Computed values

compound, symmetry, case, theory, ε_s
ordered Mg0.4Cd0.6S, "R-3m, No. 166", -1% biaxial strain in the (10-10) plane, r2SCAN, 21.1
CsTaOBr2Cl2, "C2, No. 5", -, PBEsol, 8.7